Calculated properties

formula & symmetry & case & method & formation energy [eV/atom] & observed \\
\hline
HfTiS2Se2 & Pm & 2D slab, 1-layer & rev-vdW-DF2 & -1.38 & - \\
AgCu3O2 & R-3m & - & DFT (PBE) & -0.35 & - \\
CsCl-type KCl & - & - & DFT (PBE) & -1.92 & KCl (Fm-3m): formation enthalpy -436.5 kJ/mol, or -2.262 eV/atom (298 K) \\
GeIn2Te4 & R-3m & sheet, 1 layer & DFT (LDA) & -0.18 & - \\